First-principles data

Crystal; Case; Theory; Remark; Minimum Cl-Cu distance [Å]; Minimum Cl-Cl distance [Å]; Bader charge of the Cl solute [e]; Δδn (normal expansion, relative to clean GB) [Å]
Cl solute at the Σ9 (114)[1-10] STGB in fcc Cu; dopant on Cu site, 3.69 dopant atoms/nm²; DFT-r2SCAN; "a lower structure may exist; the solute changed the boundary's structure"; 2.35; 2.53; -0.44; 0.43